According to r2SCAN ΔSCF on r2SCAN+rVV10 geometries, a C atom (in C2H5; bonded to 3 H and C) of the adsorbed product of the step GaEt3 → GaEt2* + Et* on bare, unpassivated (-111) surface of the monoclinic polymorph of HfO2 (areal coverage of 0.76 per square nanometer) (remark: its lab check passed, but had no case like this; the product may have lower forms) has a core-level C 1s binding energy (from the vacuum level of the adsorbate-free surface, calibrated to one measured line) of 289.32 eV.